Simulation summary

EuFr2H4 (space group I4/mmm) by r2SCAN+rVV10 => calculated E_gap 0.19 eV